Computed values

Task: estimate the r2SCAN on HSE06 geometries result for the O–Pt complex (O_i–Pt_Si) in silicon-I (charge +1, spin 1/2, about Cs symmetry, nucleus: Si with 4 Si at 2.35 to 2.37 Å, 6.03 Å from the atom with the most spin, mean of 2 alike) (remark: probably depends on the cell's size; the isotropic part lacks core polarization).
Answer: isotropic ²⁹Si hyperfine parameter A_iso -9.87 MHz and ²⁹Si anisotropic HFCC A_aniso (A∥ = A_iso + 2A_aniso) -2.75 MHz